Q: What does VASP (PBE, initial state) give for F–Si–NH–Si–OCH3 dimers?
A: The N 1s shift is -0.26 eV and the Si 2p shift of the right atom is 0.50 eV.